Crystal & Symmetry & Theory & Remark & Result \\
\hline
PtLa₄TeSe₂ & P2/m, No. 10 & r²SCAN+rVV10 & metallic, and in good metals electrons carry most of the heat & bulk over shear modulus 2.20; longitudinal sound speed 3.83 km/s; transverse sound speed 2.04 km/s; mean sound speed 2.28 km/s; Debye temperature 219 K; minimum lattice thermal conductivity 0.46 W/(m K) \\
VW4Si10 & I4/mmm & r²SCAN & - & formation energy -0.33 eV/atom \\
Rb2HfMoN4 & I-4 & r²SCAN+SOC & - & r2SCAN gap with the coupling 2.27 eV \\
KSbO3-type Ir₃Bi₃O₁₁ & - & r²SCAN & - & formation energy -1.10 eV/atom \\
Au₆Pd₂V & C2/m, No. 12 & r²SCAN & - & volume 16.6 Å³/atom \\
CaGaIO6 & P-31c & r²SCAN & - & quadrupole coupling size (Ga) 9.31 MHz; highest NQR line (Ga) 4.65 MHz; field gradient Vzz (I) 1.83 ×10²¹ V/m²; field gradient's asymmetry (I) 0.00; quadrupole coupling size (I) 30.5 MHz; highest NQR line (I) 9.15 MHz \\
Ti6VRh5 & Cmmm & r²SCAN & - & unscreened plasma energy of free electrons 3.73 eV; least unscreened plasma energy over polarisations 3.11 eV; lowest plasmon 10.43 eV; plasmonic quality −ε1/ε2 at 633 nm 0.30; sunlight absorbed by an opaque piece 39 %; daylight through a 10 nm film 22 % \\
UInNa₂Te₄ & P2/m, No. 10 & r²SCAN+rVV10 & - & volume 31.4 Å³/atom \\
MgNb2B6 & P6/mmm & r²SCAN & - & shear modulus 233 GPa; Young's modulus 533 GPa; Poisson ratio 0.14; density 5.53 g/cm³; hydrostatic bulk modulus 249 GPa; universal anisotropy index 0.11 \\
LaIrPdGa2 & P4/nmm & r²SCAN & - & width of hyperbolic range 0.00 eV; mean interband ε2 from 800 to 2500 nm 35 \\
C22H32N12O10Zn & P-1 & r²SCAN & - & r2SCAN gap without the coupling 3.02 eV \\
Bi₂RhSr & P4/nmm, No. 129 & r²SCAN+rVV10 & - & site moments (Rh) 0.35 μB \\
VCu₂NaSe₄ & P-42m, No. 111 & r²SCAN+rVV10 & - & hole mass (in the ab plane) 0.47 m_e \\
MgCu5In2 & P4/mmm & r²SCAN & - & nearest neighbours (Cu–Cu) 2.62 Å; nearest neighbours (Cu–In) 2.62 Å; nearest neighbours (Mg–Cu) 2.73 Å \\
NiCu₂SiS₄ & Fmm2, No. 42 & r²SCAN & - & states at the Fermi level per eV per atom of its element (Cu 3d) 0.10; states at the Fermi level per eV per atom of its element (Ni 3d) 0.86; states at the Fermi level per eV per atom of its element (Si 3p) 0.040; states at the Fermi level per eV per atom of its element (S 3p) 0.087 \\
AuMn₃N & Pm-3m, No. 221 & r²SCAN & - & nearest neighbours (Mn–N) 2.01 Å; nearest neighbours (Mn–Au) 2.84 Å \\
Bi₂In₅ & C2/m, No. 12 & r²SCAN+rVV10 & - & states at Fermi level with spin-orbit coupling 0.44 per eV per atom \\
C₁₈H₂₄N₄O₈S₂ & P-1, No. 2 & r²SCAN+SOC & - & valence spin splitting 0.00 meV; valence spin splitting coefficient α 0.00 eV Å; conduction spin splitting 0.00 meV; conduction spin splitting coefficient α 0.00 eV Å \\
Zn₂Rh₄VGe & P4/mmm, No. 123 & r²SCAN & - & bulk modulus 212 GPa \\
Rh₂NbYSb₂ & Pmn2₁, No. 31 & r²SCAN & - & bulk modulus 129 GPa \\
VLaF₆ & Fm-3m, No. 225 & r²SCAN+U & - & magnetisation 0.15 T \\
SnY₂La & Cmcm, No. 63 & r²SCAN & - & electrons per atom (filled shells, Sn 5s) 1.4; band centre from the Fermi level (filled shells, Sn 5s) -7.20 eV; electrons per atom (filled shells, Sn 5p) 3.2; band centre from the Fermi level (filled shells, Sn 5p) -1.81 eV \\
Mo₂LaCaO₈ & I-4, No. 82 & r²SCAN+U & - & elastic constant (C11) 172 GPa; elastic constant (C12) 97.2 GPa; elastic constant (C13) 56.4 GPa; elastic constant (C33) 136 GPa; elastic constant (C44) 33.0 GPa; elastic constant (C66) 31.2 GPa \\
Bi₂CaB₄O₁₀ & P-1, No. 2 & r²SCAN shifted to the HSE06 gap & - & refractive index at long wavelengths 1.91; electronic permittivity 3.63; refractive index at 589 nm 1.94; birefringence at long wavelengths 0.061; birefringence at 589 nm 0.065; Abbe number 33 \\